Simulation summary

* hexagonal WMoTe₄ (P6̄m2, no. 187), +3% equibiaxial strain in (0001), other strain components zero: rev-vdW-DF2 (remark: doubtful) strain energy per atom 20.87 meV per atom